First-principles data

formula  space group  system  theory  remark  result
GaAlAs2 (P-4m2) with S on 3.12% of the As sites (6.8×10²⁰ cm⁻³)  -  ordered alloy, periodic array of neutral dopants, at the undoped r2SCAN lattice, no spin-orbit coupling  LAK on r²SCAN geometries  the same calculation in HSE06 missed its lab check; the sampled k-points may miss some valleys  Fermi level with the valence band maximum set to zero 2.206 eV; energy upshift ΔE of the fundamental absorption edge 0.257 eV; electron optical mass 0.361 m_e; unscreened plasma frequency 1.62 eV
4H-carborundum  P6_3mc, #186  chlorine dopant on a carbon site complexed with a vanadium dopant on a silicon site, 4H polytype, charge +2, spin 1, on the quasi-cubic site of C and the quasi-cubic site of Si, about C3v symmetry, nucleus: Si with 4 C at 1.85 to 1.93 Å, 2.68 Å from the atom with the most spin, mean of 3 alike  HSE06 hybrid DFT  -  Voronoi spin population of the atom 0.016 electrons; spin-up minus spin-down s occupation in the atom's PAW sphere 0.004 electrons; atomic d spin population ρd (PAW sphere) 0.006 electrons
clean AlN(10-10)  -  C atom (in C4F3; bonded to F and 2 C) of reacted hexafluorobutadiene (split into 3 × F (on Al) and C4F3 (on Al and N)), adsorbed at an areal density of 1.08/nm²  PBEsol ΔSCF on r²SCAN+rVV10 geometries  its lab check passed, but had no case like this; other products may be lower  C 1s core ionization energy (relative to the vacuum level of the surface with no adsorbate, calibrated using one experimental peak) 291.28 eV
hydroxylated wurtzite ZnO(0001) with a bridging OH density of 5.6 × 10¹⁴ cm⁻²  -  C atom (in C5H7O2; bonded to 3 H and C; one of 2 alike) of reacted acetylacetone (enol) (split into C5H7O2 (on Zn) and H (on O)), adsorbed at an areal density of 0.92/nm²  PBEsol ΔSCF on r²SCAN+rVV10 geometries  not checked against measurements; the slab has an unscreened polarization field; other products may be lower  ΔBE(C 1s) relative to the C bonded to 3 H and C in gaseous acacH, average of 2 such atoms -2.17 eV
a-SiO2 surface at a coverage of 4.1 OH/nm²  -  band of the O-C stretch of CH3 bonded to O (the 2nd highest in wavenumber of 3 such; one mode per cell) at the reacting site before the step O-H* + O-Hf(OMe)3* → (O)2Hf(OMe)2* + MeOH (earlier: Hf(OMe)4 monomer binds at O-H and loses OMe as MeOH), lateral cell size 1.5 nm²  r²SCAN+rVV10  such values missed their lab check in r2SCAN+rVV10; one small patch, and a learned potential made the glass  harmonic vibrational frequency 1141 1/cm; harmonic wavenumber after deuteration (H → D) 1145 1/cm
dangling bond on an As atom back-bonded to two Ga atoms close to the As-terminated GaAs(001)/Al2O3 interface  -  0.7 Å into the GaAs from interface 1, the upper As-terminated (001) face of GaAs against Al2O3, total charge 0, reaction: among the atoms of As• + NH3, a step that breaks As-As, Al-N and N-H and forms As-N, As-H and Al-N  RPBE + transition-state theory with a kT/h prefactor  one path at one site in one model; a more direct path may be much lower; not checked against measurements  order of magnitude, log10(k/s⁻¹), of the forward rate with zero-point vibrational energy correction at 125 °C -13.6; order of magnitude, log10(k/s⁻¹), of the forward rate with zero-point vibrational energy correction at 400 °C -2.6; log10(k_reverse [s⁻¹]) at 125 °C, incl. ZPE -6.4; log10(k_reverse [s⁻¹]) at 400 °C, incl. ZPE 1.7
a-GaZnO (Ga:Zn = 1:5)  -  O atom (neighbours Zn at 1.88 Å (which has 3 O), Ga at 1.94 Å (4 O), Zn at 2.13 Å (5 O), Zn at 2.15 Å (4 O); 2.12 Å from the defect) at an O vacancy (charge +2; the missing O was bonded to 4 Zn; nearest metals Zn at 1.9 Å, Zn at 2.0 Å, Zn at 2.3 Å, Zn at 2.4 Å and Ga at 2.9 Å), broadening = 1 eV, energy calibrated to expt. ZnO peak  LAK with a full core hole on r²SCAN geometries  not checked against measurements; a learned potential made the glass  O K-edge XANES peak height (absolute cross section, peak 1 of 2) 1.04 Mb; X-ray absorption cross-section σ at the 2nd of 2 O K-edge peaks 0.52 Mb
sinoite (disilicon dinitride oxide)  -  phosphorus–phosphorus defect pair (P_Si–P_Si), charge 0, atom: P with 3 N at 1.53 to 1.68 Å and 1 O at 1.58 Å, part of the defect  r2SCAN meta-GGA  -  P Bader charge q (ground state) 3.55 e
amorphous In-Zn oxide (In:Zn = 1:3)  -  In atom (bonded to 5 O; to 6 O without the defect; 2.66 Å from the defect) at an O vacancy (charge 0; the missing O was bonded to 3 In and 1 Zn; nearest metals In at 1.8 Å, In at 2.0 Å, Zn at 2.5 Å, In at 2.7 Å and In at 3.5 Å)  LAK on r²SCAN geometries  such values missed their lab check, which had only other elements; a learned potential made the glass; it may ionize in a larger cell  ¹¹⁵In NMR quadrupolar coupling parameter C_Q 212 MHz
cubic AlSb (aluminium antimonide)  F-43m, #216  recoiling Sb atom, single 17.2 eV recoil along [-0.2 -1 -0.57] in a 144-atom cell at 0 K, 4-fold Al coordination, launched 29° from the vector to a bonded neighbour, initial line of flight passing 1.3 Å from the Al atom 2.3 Å ahead  HSE06 on r²SCAN geometries  not checked against measurements  excess energy of the relaxed damaged cell over the undamaged cell 4.93 eV
H_i defect in amorphous In-Sn oxide, cation ratio In:Sn = 5:1  -  averaged over samples  HSE06 (relaxed in HSE06) + transition-state theory with r²SCAN prefactors  a learned potential made the glass; the activation energy is too high, to judge by measurements on In-Ga-Zn oxides  log₁₀(D / cm² s⁻¹) in charge state +1 at 100 °C -19.2; log₁₀(D / cm² s⁻¹) in charge state +1 at 200 °C -15.5; log₁₀(D / cm² s⁻¹) in charge state +1 at 300 °C -13.0; log₁₀(D / cm² s⁻¹) in charge state +1 at 400 °C -11.4
bare θ-TaN(0001), ending in Ta  -  C atom (in C2H6Si; bonded to 3 H and Si) of reacted SiMe3Cl (split into C2H6Si (on Ta), CH3 (on Ta) and Cl (on Ta)), adsorbed at an areal density of 1.12/nm²  r²SCAN ΔSCF on r²SCAN+rVV10 geometries  not checked against measurements; the surface is metastable, as it has a lower form; other products may be lower  BE(C 1s) + Φ(adsorbate-free surface) − BE(C 1s, C bonded to 3 H and Si in SiMe3Cl gas) -0.94 eV; initial-state part of the C 1s shift (relative to C bonded to 3 H and Si in gaseous SiMe3Cl, after adding the adsorbate-free surface's work function) 1.36 eV; final-state (screening) part of the C 1s shift (relative to C bonded to 3 H and Si in gaseous SiMe3Cl, after adding the adsorbate-free surface's work function) -2.30 eV